Ga₂Al₂PAs₃ [P4̄m2] (+1% isotropic strain within the (001) plane) was studied in GW (G0W0@PBE), where its calculated smallest direct gap equals 1.769 eV.